Computed values

Compound	Case	Functional	Remark	Common logarithm of the barrier-crossing rate coefficient in s⁻¹ at 100 °C	Common logarithm of the barrier-crossing rate coefficient in s⁻¹ at 200 °C	Common logarithm of the barrier-crossing rate coefficient in s⁻¹ at 300 °C	Common logarithm of the barrier-crossing rate coefficient in s⁻¹ at 400 °C
a-SiO2 surface with an areal OH density of 4.1 × 10¹⁴ cm⁻²	reaction O-H* + O-SnMe(NMe2)2* → (O)2SnMe(NMe2)* + HNMe2 (later ligand exchange; following O-H* + SnMe(NMe2)3 → O-SnMe(NMe2)2* + HNMe2; the grafted Sn is bonded to one O of the surface), A_cell = 1.45 nm²	transition-state theory on r2SCAN+rVV10	this method missed its lab check on barriers; a higher saddle may lie on the way; one patch of a glass that a learned potential made; the products lie above the transition state	7.0	8.0	8.7	9.2